Computed values

With HSE06, we obtain for C replacing O, plus added H, near the interface of an amorphous HfO₂ layer on amorphous InGaZnO₄ (at a depth of 0.9 Å in amorphous InGaZnO₄ from interface 1) (remark: one site in one model; the passivant doesn't stay bonded at the defect; its depth differs with its charge) a net spin moment (charge state +7) of 0.00 μB.
Calculations on a defect pair of Li replacing Ga and S replacing N (Li_Ga–S_N) in wurtzite GaN (charge +1, spin 1, about Cs symmetry, nucleus: Ga with 4 N at 1.93 to 1.94 Å, 1.94 Å from the atom with the most spin, mean of 4 alike) with HSE06 (remark: the isotropic part lacks core polarization) yield an isotropic ⁶⁹Ga hyperfine coupling a of -51.0 MHz and an axial ⁶⁹Ga hyperfine coupling b (A∥ = a + 2b) of 0.50 MHz.
With PBEsol ΔSCF on HSE06+D3(BJ) geometries, we obtain for a Hf atom (bonded to 5 O at 2.00 to 2.08 Å and 1 H at 2.20 Å; bonded to the added H; 3.4 Å into the amorphous HfO2 from the interface) at an O vacancy with added H (charge +1; 1.9 Å into the amorphous HfO2 from the interface) in a stack of amorphous HfO2 on monolayer WSe2 (remark: atoms' shifts narrowly missed their lab check; one small model of the interface; the frozen core made Hf's shifts 21% too large in test molecules) a core-level Hf 4f binding-energy shift (relative to the same atom without the defect) of 0.35 eV, an initial-state part of the Hf 4f shift (relative to the same atom without the defect) of 0.41 eV and a final-state (screening) part of the Hf 4f shift (relative to the same atom without the defect) of -0.06 eV.
With B3LYP-D4/C-PCM, we obtain for the sixth intermediate in the aqueous cleavage of the Si-O bond of Si(NH2)2(OH)-OSiH3 (a cluster model of silicon oxynitride) by H3PO4 with H3O⁺ (3 further explicit waters, etchant at 1 mol/L, its parts already together, associative path; at this point: adduct) a Si-O distance (bond to the leaving group) of 1.737 Å.
Calculations on Zr–O bond cleavage by H₃PO₄ in the zirconium silicate cluster model Zr(OH)₃-OSi(OH)₃ in aqueous solution (explicit solvation by 3 further H2O, 1 mol dm⁻³ etchant, mechanism in which the metal first coordinates the new ligand) with ωB97M-V/SMD//B3LYP-D4 (remark: this method missed its lab check; the change with temperature is unreliable; the metal has fewer neighbors than in many solids, so may react far more easily than its film; the metal may hold too few waters; ωB97M-V's barriers on metals are below measured ones; forms with a further bridge, which can be much lower, were left out) yield a log10 of the Eyring rate per bond in s⁻¹ (80 °C, 1 mol/L of etchant) of 5.8 and a log10 of the Eyring rate per bond in s⁻¹ (160 °C, 1 mol/L of etchant) of 7.1.
With r2SCAN, we obtain for a substitutional Au impurity (Au_Ge) in diamond-cubic Ge (Fd-3m) (charge-state-specific ground-state geometry) (remark: the spin is unsure) a relaxation volume (charge +1, Fermi level at the valence band top) of 4.2 Å³, a relaxation volume (charge +1, Fermi level at the conduction band bottom) of 11.6 Å³, a slope of the formation energy with tensile biaxial strain in the (001) plane (charge +1, Fermi level at the valence band top, minimum over orientations) of -90 meV/%, a slope of the formation energy with tensile biaxial strain in the (001) plane (charge +1, Fermi level at the valence band top, maximum over orientations) of 106 meV/%, a slope of the formation energy with tensile strain under uniaxial stress along [110] (charge +1, Fermi level at the valence band top, minimum over orientations) of -44 meV/% and a slope of the formation energy with tensile strain under uniaxial stress along [110] (charge +1, Fermi level at the valence band top, maximum over orientations) of 52 meV/%.
Calculations on the vapor-phase addition of HI to MoO₂(C5H7O2)2 to form MoO(C5H7O2)2(OH)I (acac: acetylacetonate) with transition-state theory with Eckart tunneling on ωB97M-V//ωB97X-D3(BJ) (remark: not checked against measurements; may be far slower at low pressure) yield a log10 of the reaction probability per collision (100 °C, high-pressure limit) of -13.6, a log10 of the reaction probability per collision (200 °C, high-pressure limit) of -11.8, a log10 of the reaction probability per collision (300 °C, high-pressure limit) of -10.6 and a log10 of the reaction probability per collision (400 °C, high-pressure limit) of -9.7.
With DD-PBE0 on HSE06 geometries, we obtain for a defect pair of Hf replacing Al and Zn replacing Al (Hf_Al–Zn_Al) in alpha-Al₂O₃ (R-3c) (charge -1, spin 1/2, about C1 symmetry, nucleus: Hf with 6 O at 1.96 to 2.20 Å, part of the defect and with the most spin) a net spin on the atom (in its Voronoi cell) of 0.661 electrons.
Calculations on cerium replacing germanium in quartz-type GeO2 with DD-RSH-CAM yield a distance from the Ce atom to its nearest neighbour, O (charge -1) of 2.19 Å and a displacement of the Ce atom from the lattice site (charge -1) of 0.32 Å.
With r2SCAN, we obtain for Al,Ta co-doped antipolar orthorhombic Pbca Hf₀.₅Zr₀.₅O₂ with 6.25% Al and 6.25% Ta on the cation sites (epitaxially strained to the (001) plane of the polar phase at +2% biaxial strain, in its own lowest-energy orientation, single Hf₁₄Zr₁₄Al₂Ta₂O₆₄ SQS) (remark: not checked against measurements) an energy relative to the monoclinic film of 103.4 meV per formula unit.
With PBEsol on r2SCAN geometries, we obtain for Zr replacing Sc (Zr_Sc) in AlSc (Pm-3m) (chemical-potential range limited by precipitation of the pure elements or by vacancies forming spontaneously, without other compounds as competing phases) (remark: not checked against measurements) a solution energy (Sc-rich, Zr from bulk Zr) of 0.25 eV and a solution energy (Al-rich, Zr from bulk Zr) of -0.68 eV.
Calculations on the reaction Rh(acac)(cod)* → Rh(cod)* + acac* on Rh(100) (acac: acetylacetonate, cod: 1,5-cyclooctadiene) with optB88-vdW//rev-vdW-DF2 (remark: the same calculation in rev-vdW-DF2 missed its lab check) yield an activation barrier from the adsorbed reactant of 0.43 eV and an energy of the transition state relative to the gas-phase reactant of -2.81 eV.
With HSE06, we obtain for S replacing O (S_O) in monoclinic ZrO₂ (charge +1, spin 1/2, on the O site with 3 Zr at a mean 2.09 Å, about C1 symmetry, nucleus: Zr with 6 O at 2.06 to 2.27 Å and 1 S at 2.45 Å, 2.45 Å from the atom with the most spin) (remark: this charge is never the stable one; the isotropic part is numerically unsure by about 3 MHz; the isotropic part lacks core polarization) a principal ⁹¹Zr hyperfine value (smallest in size) of -2.25 MHz, a principal ⁹¹Zr hyperfine value (middle in size) of -2.81 MHz and a principal ⁹¹Zr hyperfine value (largest in size) of -12.0 MHz.
With r2SCAN+rVV10, we obtain for a gain peak (mostly the Si-H stretch of SiH3 bonded to Si; the 3rd highest in wavenumber of 3 such) in the infrared difference spectrum (after less before, reacting groups only, field normal to the surface, 20 cm-1 line width) of the step Si2H6(g) → Si2H5* + H* (at neighbouring atoms of two dimers in one row (bare Si and bare Ge)) on clean Si(001)-2×1 (2.4 nm² cell) (remark: not checked against measurements; the product may have lower forms) an infrared intensity gained (per cell, as that of one line of the same height) of 8.1 km/mol.
Calculations on a defect pair of B replacing C and B replacing C (B_C–B_C) in 4H-SiC (polytype 4H, defect charge 0, C position with 4-fold Si coordination at 1.89 Å) with r2SCAN yield a Bader charge of C (one atom 4.0 Å from the defect's centre) of -2.72 e, a Bader charge of C (mean over 2 atoms 4.1 Å from the defect's centre) of -2.73 e and a Bader charge of C (mean over 2 atoms 4.6 Å from the defect's centre) of -2.67 e.
With transition-state theory on HSE06-D3(BJ)//r2SCAN+rVV10, we obtain for the ligand transfer F* + SiHCl(CH3)2 → H* + SiFCl(CH3)2, which hands H to a top Al atom (originally bonded to 6 F) on 6-fold site of α-AlF₃(01-12) (surface unit cell of 1.92 nm²) (remark: r2SCAN+rVV10 missed its lab check on barriers; a higher saddle may lie on the way; a lower path may exist; the barrier may be largely the molecule's release from another site; the products lie above the transition state) a log10 of the rate of crossing the barrier in s⁻¹ (from the gas at 1 Torr, per free site, 150 °C) of -1.1, a log10 of the rate of crossing the barrier in s⁻¹ (from the gas at 1 Torr, per free site, 250 °C) of -1.0, a log10 of the rate of crossing the barrier in s⁻¹ (from the gas at 1 Torr, per free site, 350 °C) of -0.9, a log10 of the rate constant of crossing the barrier in s⁻¹ (from the adsorbed state, 150 °C) of -0.4, a log10 of the rate constant of crossing the barrier in s⁻¹ (from the adsorbed state, 250 °C) of 1.9 and a log10 of the rate constant of crossing the barrier in s⁻¹ (from the adsorbed state, 350 °C) of 3.4.
Calculations on the gas-phase protolysis SiF(OH)3 + H2O → Si(OH)4 + HF with ωB97M-V//ωB97X-D3(BJ) (remark: this method missed its lab check on activation energies) yield an activation enthalpy at 298 K (from separated reactants, singlet path) of 89.6 kJ/mol.
Calculations on an O atom (bonded to 3 Ga; 3.92 Å from the defect) at interstitial H (charge +1; as a hydroxyl; nearest metals Ga at 2.3 Å, Ga at 2.4 Å, Ga at 2.7 Å, Ga at 2.9 Å and Ga at 3.0 Å) in amorphous ternary oxide containing gallium and zinc in a mole ratio of 5 to 1 with LAK on r2SCAN geometries (remark: such values missed their lab check; a learned potential made the glass) yield a quadrupole coupling C_Q of ¹⁷O of 4.20 MHz.
Calculations on gaseous C2F4 (name: tetrafluoroethylene) with binary-encounter-Bethe (BEB) theory on G0W0 levels//ωB97X-D3(BJ) (remark: not checked against measurements) yield a total electron-impact ionization cross section at 12 eV of 0.109 Å², a total electron-impact ionization cross section at 15 eV of 0.330 Å², a total electron-impact ionization cross section at 20 eV of 1.07 Å², a total electron-impact ionization cross section at 30 eV of 3.33 Å², a total electron-impact ionization cross section at 50 eV of 6.00 Å² and a total electron-impact ionization cross section at 70 eV of 7.18 Å².
Calculations on an ordered monolayer of the alcohol C8H18O (R-OH → RO* + H*, R = octyl, H* on a surface anion) on rutile TiO₂, clean (110) surface (2-molecule cell, 5.23 molecules/nm²) with optB88-vdW on rev-vdW-DF2 geometries (remark: not checked against measurements; sensitive to the slab's thickness; protons moved, so the layer isn't quite the equation's product) yield a reaction energy per molecule (from the uncoated surface and the gas, negative if favourable) of -1.79 eV.
Calculations on ZrO₂ (monoclinic, P21/c) with anion-site fractions of 3.12% N and 3.12% F (Zr₃₂O₆₀N₂F₂ supercell, cell shape and volume relaxed to zero stress) with r2SCAN+rVV10 (remark: not checked against measurements) yield an energy relative to the polar Pca21 phase of -40.8 meV per formula unit.
With r2SCAN, we obtain for an In atom (with a share of the trapped electrons; neighbours O at 2.15, 2.31, 2.32, 2.51, 2.55 and 2.65 Å; nearest metal In at 2.95 Å; 2.65 Å from the defect) at interstitial H (charge -1; as a hydroxyl; nearest metals Ga at 2.4 Å, Ga at 2.5 Å, Zn at 2.5 Å, In at 2.7 Å and In at 2.7 Å) in amorphous indium gallium zinc oxide with an atomic ratio of In:Ga:Zn = 3:2:1 (remark: such values missed their lab check, which had only other elements; a learned potential made the glass; it may ionize in a larger cell; metals trap two of the electrons, and in HSE06 such forms are almost never as stable as charge +1) a quadrupole coupling C_Q of ¹¹⁵In of 238 MHz and a field-gradient asymmetry η of 0.66.
With r2SCAN, we obtain for a Zn atom (bonded to 4 O; 3.27 Å from the defect) at interstitial H (charge +1; as a hydroxyl; nearest metals Zn at 2.3 Å, Zn at 2.4 Å, In at 2.6 Å, In at 2.8 Å and In at 2.9 Å) in amorphous ternary oxide containing indium and zinc in a mole ratio of 1 to 3 (remark: not checked against measurements; a learned potential made the glass; without the cell's charged background, about 0.2 eV higher per unit of positive charge; with the core hole its sign may differ) an initial-state Zn 1s binding-energy shift (relative to its element's mean in the defect-free film) of 0.04 eV and an initial-state Zn 1s binding-energy shift (relative to the same atom without the defect) of 0.25 eV.
With r2SCAN+rVV10, we obtain for m-ZrO₂ (space group P21/c) with substitutional Y at 6.25% of cation sites and H at 3.12% of anion sites (no applied stress, one SQS realization with cell contents Zr₃₀Y₂O₆₂H₂) (remark: not checked against measurements) a theoretical band gap (counting any defect levels) of 4.3 eV.